* Ba6AuP2 [C2/m]: r²SCAN+rVV10 states at the Fermi level 0.45 per eV per atom
* Sr2InGeTe5 [Cmc21]: r²SCAN+rVV10 states at the Fermi level 0.31 per eV per atom
* Sc2ZrAg6 [C2/m]: r2SCAN states at the Fermi level 0.45 per eV per atom
* TmFe4Si2 [Pnnm]: r2SCAN states at the Fermi level 0.41 per eV per atom
* NbV4Ni4P4 [I4/m]: r2SCAN states at the Fermi level 0.53 per eV per atom
* Sr2Pd2Pt2P3 [I-4m2]: r2SCAN states at the Fermi level 0.33 per eV per atom
* Ca2NiRh3Ge4 [P-4m2]: r2SCAN states at the Fermi level 0.58 per eV per atom
* Sr3Ir3Zn [Cmcm]: r2SCAN states at the Fermi level 0.54 per eV per atom